bare monoclinic ZrO2(001), etch step *ZrBr2 + HBr(g) → *ZrBr2-Br + H (on 1 O), where Br is shared with Zr (HBr splitting its H-Br bond; once the site has reacted with 2 HBr), 1.07 nm² cell by r²SCAN+rVV10 (remark: not checked against measurements; a barrierless path may exist; the molecule first splits at other atoms; the saddle may be that of another motion; the surface is metastable, as it has a lower form) => activation barrier (from the adsorbed state) 1.10 eV, transition-state energy (relative to the separated reactants) 0.60 eV, overall barrier (largest rise from any state to a later one) 1.10 eV
subsurface interstitial O under the W(110) surface, the most weakly bound atom of an adsorbed layer of 5.3 O atoms/nm² (3 per cell), with the others left on the surface, most stable site up to 2.15 Å deep by rev-vdW-DF2 (remark: metastable, as a structure with another adatom moved lies lower) => height of O above the clean surface's top atoms -0.67 Å, distance from O to the nearest W 1.97 Å, distance from O to the nearest other O of the layer 2.71 Å, Bader charge of O -1.23 e
nitrided SiO2 film on the polar 4H-SiC surfaces, O atom (bonded to 1 H at 0.97 Å and 2 Si at 1.77 to 1.80 Å; bonded to the added H; 0.9 Å into the amorphous SiO2 from the interface at the Si face (0001) of 4H-SiC) at interstitial H (charge +1; 1.4 Å into the amorphous SiO2 from the interface at the Si face (0001) of 4H-SiC) in a stack by r²SCAN ΔSCF on HSE06 geometries (remark: atoms' shifts narrowly missed their lab check; one small model of the interface) => core-level O 1s binding-energy shift (relative to the mean line inside the amorphous SiO2 without the defect) 2.77 eV
elemental rhodium (Rh) (Fm-3m, #225), randomly distributed Ir_Rh substitutional defects, 25.0 defects per 100 lattice sites by GGA-PBEsol => typical distance from Ir to the nearest Ir 2.67 Å, typical distance from Ir to the nearest Rh 2.67 Å, typical distance from Rh to the nearest Rh 2.67 Å
orthorhombic (Pca2_1) Hf0.5Zr0.5O2(001) ferroelectric capacitor with W(110) electrodes at zero bias, 8 cation planes thick, ordered alloy, bcc W strained to fit the film, abrupt single-domain model, polarization counted from cubic fluorite, with Hf in place of all the outermost cations at its top interface, polarized toward the top interface, planes counted from the interface that the polarization points away from by r²SCAN+rVV10 (remark: not checked against measurements) => out-of-plane polar cation-anion offset in cation plane 2 0.29 Å, out-of-plane polar cation-anion offset in cation plane 3 0.30 Å, out-of-plane polar cation-anion offset in cation plane 4 0.31 Å, out-of-plane polar cation-anion offset in cation plane 5 0.31 Å, out-of-plane polar cation-anion offset in cation plane 6 0.32 Å, out-of-plane polar cation-anion offset in cation plane 7 0.32 Å
near-interfacial oxygen vacancy in the HfO2/GaN(0001) system, HfO2/GaN interface #1 (Ga-polar, (0001)), 3.0 Å on the amorphous HfO2 side, bonded to 3 Hf, E_F at the valence-band top of GaN, O2 molecules as reference by HISS (remark: one site in one model; the defect moves or rebonds away from this site; a lower structure may be missing; not checked against measurements) => formation energy (charge +2) -2.49 eV
clean monoclinic HfO2(001) surface, Cl atom (bonded to Si, and to Hf of the surface) of intact adsorbed SiMe3Cl, adsorbate coverage of 0.95 per nm² by r²SCAN ΔSCF on r²SCAN+rVV10 geometries (remark: not checked against measurements; the surface is metastable, as it has a lower form; at best metastable, as a reacted form is lower; a bond of the surface opens) => core-level Cl 2p3/2 binding-energy shift (relative to Cl bonded to Si in gaseous SiMe3Cl) 1.01 eV, initial-state part of the Cl 2p3/2 shift (relative to Cl bonded to Si in gaseous SiMe3Cl) 2.47 eV, final-state (screening) part of the Cl 2p3/2 shift (relative to Cl bonded to Si in gaseous SiMe3Cl) -1.46 eV
the reaction H2* → 2 H* on Ir(211) precovered with 2.2 (EtCp) per nm², 1.82 nm² cell by RPBE//rev-vdW-DF2 (remark: any barrier to entering the layer is left out; the saddle is mainly another motion than the bond's breaking) => energy of the transition state relative to the gas-phase reactant 0.26 eV
cubic diamond (carbon), (O_C + Be_C) complex, spin magnetic moments of 1 and 0 μB in charge states +1 and 0, respectively by HISS (remark: such values missed their lab check) => vertical emission energy if radiative (electron capture at charge +1) 4.98 eV, vertical photoionization energy (electron release from charge 0) 5.81 eV, vertical emission energy if radiative (hole capture at charge 0) 0.21 eV, vertical photoionization energy (hole release from charge +1) 1.04 eV
gaseous PtF(acac), name: (acetylacetonato)fluoroplatinum by ωB97M-V//ωB97X-D3(BJ) (remark: not checked against measurements) => vertical ionization energy 8.71 eV, adiabatic ionization energy 8.47 eV, vertical electron affinity 1.31 eV, adiabatic electron affinity 1.88 eV, anion vertical detachment energy 2.44 eV
amorphous In-Ga-Zn oxide (In:Ga:Zn = 1:3:6), O atom (bonded to 1 Ga and 3 Zn; 3.71 Å from the defect) at an O vacancy (charge 0; the missing O was bonded to 1 Ga and 2 Zn; nearest metals Zn at 1.3 Å, Ga at 1.6 Å, Ga at 2.8 Å, Zn at 2.9 Å and Zn at 3.4 Å) by LAK on r²SCAN geometries (remark: such values missed their lab check; a learned potential made the glass) => quadrupole coupling C_Q of ¹⁷O 5.36 MHz
polar Pca2₁ ZrO2 with cation-site fractions of 3.12% Si and 3.12% Ce, no applied stress, one quasirandom Zr30SiCeO64 supercell, single-domain homogeneous reversal, Pbcm-mediated, O crossing from one side of the cation planes to the other by r²SCAN (remark: not checked against measurements) => switching barrier 148.6 meV per formula unit, energy of the reversed state relative to the start, with the dopants left in place -0.1 meV per formula unit, spontaneous polarization (half the charge switched along c) 75.4 μC/cm²
iridium(IV) oxide (IrO2) (P42/mnm, #136), Mn_O by r²SCAN (remark: not checked against measurements) => solution energy (against bulk Mn and O2) 3.73 eV
Hf (P63/mmc), cleavage on the (10-11) plane, cut between atomic planes 2.02 Å apart by r²SCAN => density of broken bonds 38.1 per nm², longitudinal elastic stiffness along the plane's normal 196 GPa
gas-phase reaction MoCl5 + cyclo[OSiH2OSiH2OSiH2OSiH2] → Mo(OSiH2OSiH2OSiH2OSiH2Cl)Cl4, second reactant: a molecular model of a siloxane ring of four Si; surface modeled: silica by PBE0-D3(BJ)//ωB97X-D3(BJ) (remark: not checked against measurements; the new group bends back onto the metal, which a surface may not allow) => reaction enthalpy at 298 K -46.1 kJ/mol
gas-phase dissociative electron attachment e⁻ + MgCp(NHtBu) → Mg(NHtBu)⁻ + Cp by ωB97M-V//ωB97X-D3(BJ) (remark: not checked against measurements) => thermochemical threshold energy at 0 K 2.53 eV
Ge(111) with one H atom bonded to every first-layer Ge atom, reaction Ge-H* + InMe3 → Ge-InMe2* + CH4 (ligand exchange on a hydrogen-ended surface), surface supercell of 1.25 nm² by RPBE//r²SCAN+rVV10 (remark: not checked against measurements) => adsorption energy before reaction (negative if bound) 0.17 eV, reaction energy (from the separated reactants to the separated products) -1.09 eV, reaction energy (from the separated reactants to the adsorbed products, before desorption) -0.93 eV, desorption energy of the gaseous product -0.16 eV
clean Si(001)-2×1, strained by +1.5% in its plane, neutral As atom on Si's site, simulation cell of area 2.44 nm² by r²SCAN+rVV10 (remark: a carrier lies partly on the slab's underside; its k-points omit Γ, so the gap may be too wide; the reference's carrier lies at the surface, so it depends on that one's depth) => highest occupied level of the slab (with As in the top atomic layer, relative to vacuum) -5.27 eV, lowest unoccupied level of the slab (with As in the top atomic layer, relative to vacuum) -4.81 eV, highest occupied level of the slab (with As in the second atomic layer, relative to vacuum) -5.07 eV, lowest unoccupied level of the slab (with As in the second atomic layer, relative to vacuum) -4.84 eV
cubic aluminium arsenide, Re_Al by DD-RSH-CAM => highest stable charge 2 e, lowest stable charge -1 e
amorphous InGaZnO4 surface with 6.9 OH groups per nm², band of the In-O stretch of OH bonded to Al and In (mixed with the bend of OH bonded to Al and In; the higher in wavenumber of 2 such; one mode per cell) at the reacting site before the step O-H* + O-AlMe2* → (O)2AlMe* + CH4 (earlier: AlMe3 monomer binds at O-H and loses Me as CH4), simulation cell of 1.2 nm² by r²SCAN+rVV10 (remark: such values missed their lab check in r2SCAN+rVV10; one small patch, and a learned potential made the glass; noisy force constants) => harmonic wavenumber 407 cm-1, harmonic wavenumber with D in place of H 386 cm-1
non-crystalline In-Zn oxide of metal composition In:Zn = 2:1, O atom (neighbours Zn at 2.06 Å (which has 4 O), In at 2.12 Å (5 O), In at 2.16 Å (5 O), In at 2.52 Å (6 O); 1.9 Å from the defect) at an O vacancy (charge +2; the missing O was bonded to 3 In; nearest metals In at 1.9 Å, In at 2.2 Å, In at 2.5 Å, In at 3.0 Å and In at 3.2 Å) by r²SCAN (remark: such values missed their lab check; a learned potential made the glass) => quadrupole coupling C_Q of ¹⁷O -2.23 MHz, field-gradient asymmetry η 0.33
Hf0.5Zr0.5O2 (orthorhombic, (100) orientation) on SiO2 (amorphous), O atom (bonded to 1 Si at 1.58 Å and 1 Hf at 2.06 Å with an angle of 99°; 6.6 Å from the defect's centre; 0.6 Å into the amorphous SiO2 from the interface) at an O vacancy with added H (charge +1; 0.4 Å into the orthorhombic Hf0.5Zr0.5O2 from the interface) in a stack by HSE06 ΔSCF (remark: atoms' shifts narrowly missed their lab check; one small model of the interface; the alloy is an ordered stand-in; includes a wider rearrangement of the stack; includes this model's interface dipole) => core-level O 1s binding-energy shift (relative to the mean line inside the orthorhombic Hf0.5Zr0.5O2 without the defect) -0.07 eV
MgCp2 adsorbed on hydroxylated β-Ga2O3(010), with 5.8 terminal OH and 5.8 bridging OH per nm², undissociated, 0.73 molecules/nm² by ωB97M-V//r²SCAN+rVV10 (remark: not checked against measurements; partly dissociated, with a bond stretched by over 18%) => adsorption energy (negative if bound) -1.71 eV
CuBr(110), reaction Cu* + Br* + HCl(g) → Cu vacancy + CuCl(g) + HBr(g) at a top Cu atom (originally bonded to 3 Br), 1.78 nm² cell by ωB97M-V//r²SCAN+rVV10 (remark: r2SCAN+rVV10 missed its lab check on which materials etch; the whole slab distorted, so it may not be the real surface) => overall reaction energy per atom removed 3.11 eV